Task: estimate the r2SCAN+rVV10 result for Sr2ZnAs2 (Ibam).
Answer: conduction-band density-of-states effective mass 0.71 mₑ, effective DOS Nc (T = 300 K) 1.5e+19 cm^-3, energy difference between the first and second conduction bands 0.29 eV, effective hole mass 0.63 mₑ, valence-band density-of-states effective mass 0.86 mₑ and VB effective density of states at 300 K 2e+19 cm^-3

Q: What does r2SCAN+rVV10 give for K2AgRhBr6 (P-3m1)?
A: The conduction-band density-of-states effective mass is 2.6 mₑ, the effective DOS Nc (T = 300 K) is 1.1e+20 cm^-3, the energy difference between the first and second conduction bands is 0.49 eV, the effective hole mass is 2.8 mₑ, the valence-band density-of-states effective mass is 5.2 mₑ and the VB effective density of states at 300 K is 3e+20 cm^-3.

Task: estimate the r2SCAN+rVV10 result for InGa2AlSe6 (C2/c).
Answer: conduction-band density-of-states effective mass 0.13 mₑ, effective DOS Nc (T = 300 K) 1.1e+18 cm^-3, energy difference between the first and second conduction bands 1.10 eV, effective hole mass 0.62 mₑ, valence-band density-of-states effective mass 2.2 mₑ and VB effective density of states at 300 K 8.1e+19 cm^-3

Task: estimate the r2SCAN+rVV10 result for Tl3TbAc2Te6 (C2/m).
Answer: conduction-band density-of-states effective mass 1.8 mₑ, effective DOS Nc (T = 300 K) 5.9e+19 cm^-3, energy difference between the first and second conduction bands 0.17 eV, effective hole mass 0.28 mₑ, valence-band density-of-states effective mass 0.26 mₑ and VB effective density of states at 300 K 3.4e+18 cm^-3

Q: What does r2SCAN+U+rVV10 give for (NH4)2VOF4·H2O (P21/c)?
A: The conduction-band density-of-states effective mass is 16 mₑ, the effective DOS Nc (T = 300 K) is 1.7e+21 cm^-3, the ΔE to next CB (same spin) is 0.00 eV, the separation between the spin-up and spin-down conduction band minima is 0.76 eV, the valence-band density-of-states effective mass is 25 mₑ and the VB effective density of states at 300 K is 3.1e+21 cm^-3.

Q: What does r2SCAN+rVV10 give for C17H16BrNO3S (P-1)?
A: The conduction-band density-of-states effective mass is 12 mₑ, the effective DOS Nc (T = 300 K) is 1e+21 cm^-3, the energy difference between the first and second conduction bands is 0.14 eV, the effective hole mass is 11 mₑ, the valence-band density-of-states effective mass is 8.1 mₑ and the VB effective density of states at 300 K is 5.8e+20 cm^-3.

Q: What does r2SCAN meta-GGA give for CsNa2Cd2F7 (I4/mmm)?
A: The conduction-band density-of-states effective mass is 0.49 mₑ, the effective DOS Nc (T = 300 K) is 8.7e+18 cm^-3, the energy difference between the first and second conduction bands is 1.60 eV, the effective hole mass is 1.1 mₑ, the valence-band density-of-states effective mass is 3.6 mₑ and the VB effective density of states at 300 K is 1.7e+20 cm^-3.

Task: estimate the r2SCAN+rVV10 result for LiTl2NbS4 (Fddd).
Answer: conduction-band density-of-states effective mass 3.5 mₑ, effective DOS Nc (T = 300 K) 1.7e+20 cm^-3, energy difference between the first and second conduction bands 0.00 eV, effective hole mass 0.83 mₑ, valence-band density-of-states effective mass 1.3 mₑ and VB effective density of states at 300 K 3.8e+19 cm^-3

Q: What does r2SCAN+rVV10 give for C7H12O6 (P21)?
A: The conduction-band density-of-states effective mass is 8.1 mₑ, the effective DOS Nc (T = 300 K) is 5.8e+20 cm^-3, the energy difference between the first and second conduction bands is 0.00 eV, the effective hole mass is 7.0 mₑ, the valence-band density-of-states effective mass is 6.6 mₑ and the VB effective density of states at 300 K is 4.3e+20 cm^-3.

Q: What does r2SCAN meta-GGA give for silver lanthanum molybdate (LaAgMo2O8) (P-3m1)?
A: The conduction-band density-of-states effective mass is 16 mₑ, the effective DOS Nc (T = 300 K) is 1.6e+21 cm^-3, the energy difference between the first and second conduction bands is 0.00 eV, the valence-band density-of-states effective mass is 49 mₑ, the VB effective density of states at 300 K is 8.6e+21 cm^-3 and the splitting of the top two valence bands is 0.00 eV.

Q: What does r2SCAN meta-GGA give for SrNH (Pnma)?
A: The conduction-band density-of-states effective mass is 1.1 mₑ, the effective DOS Nc (T = 300 K) is 2.9e+19 cm^-3, the energy difference between the first and second conduction bands is 0.00 eV, the effective hole mass is 1.0 mₑ, the valence-band density-of-states effective mass is 1.3 mₑ and the VB effective density of states at 300 K is 3.6e+19 cm^-3.

Task: estimate the r2SCAN meta-GGA result for Na2Mn3PuS6 (C2/m).
Answer: conduction-band density-of-states effective mass 6.8 mₑ, effective DOS Nc (T = 300 K) 4.5e+20 cm^-3, ΔE to next CB (same spin) 0.20 eV, effective hole mass 2.3 mₑ, valence-band density-of-states effective mass 4.8 mₑ and VB effective density of states at 300 K 2.6e+20 cm^-3

Q: What does r2SCAN+U give for Co7Sb2O12 (C2)?
A: The conduction-band density-of-states effective mass is 0.34 mₑ, the effective DOS Nc (T = 300 K) is 5e+18 cm^-3, the ΔE to next CB (same spin) is 0.55 eV, the separation between the spin-up and spin-down conduction band minima is 0.01 eV, the effective hole mass is 3.9 mₑ and the valence-band density-of-states effective mass is 3.3 mₑ.

Task: estimate the r2SCAN+rVV10 result for KNbS3 (P21/m).
Answer: conduction-band density-of-states effective mass 1.5 mₑ, effective DOS Nc (T = 300 K) 4.5e+19 cm^-3, energy difference between the first and second conduction bands 1.11 eV, effective hole mass 0.82 mₑ, valence-band density-of-states effective mass 1.7 mₑ and VB effective density of states at 300 K 5.3e+19 cm^-3

Q: What does r2SCAN meta-GGA give for SrHgF5 (C2/c)?
A: The conduction-band density-of-states effective mass is 11 mₑ, the effective DOS Nc (T = 300 K) is 8.7e+20 cm^-3, the ΔE to next CB (same spin) is 0.00 eV, the effective hole mass is 3.3 mₑ, the valence-band density-of-states effective mass is 7.3 mₑ and the VB effective density of states at 300 K is 4.9e+20 cm^-3.

Q: What does r2SCAN meta-GGA give for RbNaScF5 (C2/c)?
A: The conduction-band density-of-states effective mass is 2.7 mₑ, the effective DOS Nc (T = 300 K) is 1.1e+20 cm^-3, the energy difference between the first and second conduction bands is 0.02 eV, the effective hole mass is 21 mₑ, the valence-band density-of-states effective mass is 22 mₑ and the VB effective density of states at 300 K is 2.6e+21 cm^-3.

Q: What does r2SCAN+U+rVV10 give for Tl2TiCl5 (Pmmm)?
A: The conduction-band density-of-states effective mass is 8.2 mₑ, the effective DOS Nc (T = 300 K) is 5.8e+20 cm^-3, the ΔE to next CB (same spin) is 0.12 eV, the effective hole mass is 10 mₑ, the valence-band density-of-states effective mass is 7.6 mₑ and the VB effective density of states at 300 K is 5.2e+20 cm^-3.

Task: estimate the r2SCAN+rVV10 result for C16H22Cl2N2O6PdS2 (P-1).
Answer: conduction-band density-of-states effective mass 12 mₑ, effective DOS Nc (T = 300 K) 1.1e+21 cm^-3, energy difference between the first and second conduction bands 0.00 eV, effective hole mass 26 mₑ, valence-band density-of-states effective mass 11 mₑ and VB effective density of states at 300 K 9.2e+20 cm^-3

Task: estimate the r2SCAN meta-GGA result for SiO2 (P-1).
Answer: conduction-band density-of-states effective mass 0.66 mₑ, effective DOS Nc (T = 300 K) 1.3e+19 cm^-3, energy difference between the first and second conduction bands 1.00 eV, effective hole mass 9.6 mₑ, valence-band density-of-states effective mass 7.3 mₑ and VB effective density of states at 300 K 4.9e+20 cm^-3

Task: estimate the r2SCAN+rVV10 result for LiNpSnCl6 (P-31c).
Answer: conduction-band density-of-states effective mass 13 mₑ, effective DOS Nc (T = 300 K) 1.2e+21 cm^-3, ΔE to next CB (same spin) 0.00 eV, separation between the spin-up and spin-down conduction band minima 0.60 eV, effective hole mass 24 mₑ and valence-band density-of-states effective mass 9.9 mₑ

Q: What does r2SCAN+rVV10 give for C11H15N5O2 (P-1)?
A: The conduction-band density-of-states effective mass is 13 mₑ, the effective DOS Nc (T = 300 K) is 1.2e+21 cm^-3, the energy difference between the first and second conduction bands is 0.00 eV, the effective hole mass is 5.1 mₑ, the valence-band density-of-states effective mass is 5.4 mₑ and the VB effective density of states at 300 K is 3.2e+20 cm^-3.

Task: estimate the r2SCAN meta-GGA result for K4TlF5 (I4/m).
Answer: conduction-band density-of-states effective mass 2.0 mₑ, effective DOS Nc (T = 300 K) 7.3e+19 cm^-3, energy difference between the first and second conduction bands 0.51 eV, effective hole mass 1.3 mₑ, valence-band density-of-states effective mass 5.6 mₑ and VB effective density of states at 300 K 3.3e+20 cm^-3

Task: estimate the r2SCAN meta-GGA result for Na2PtCl2F4 (C2/m).
Answer: conduction-band density-of-states effective mass 8.1 mₑ, effective DOS Nc (T = 300 K) 5.7e+20 cm^-3, energy difference between the first and second conduction bands 0.51 eV, effective hole mass 2.0 mₑ, valence-band density-of-states effective mass 4.9 mₑ and VB effective density of states at 300 K 2.7e+20 cm^-3

Task: estimate the r2SCAN meta-GGA result for CsOH·2H2O (Pca21).
Answer: conduction-band density-of-states effective mass 0.44 mₑ, effective DOS Nc (T = 300 K) 7.4e+18 cm^-3, energy difference between the first and second conduction bands 0.85 eV, effective hole mass 41 mₑ, valence-band density-of-states effective mass 22 mₑ and VB effective density of states at 300 K 2.6e+21 cm^-3